DFT results

CsRb2NbSe3Te (space group No. 8) by DFT-PBEsol (remark: doubtful: the cell and its end members may not have kept one structure) → mixing enthalpy with respect to R3m Rb3NbSe3Te and R3m Cs3NbSe3Te -1.084 meV atom⁻¹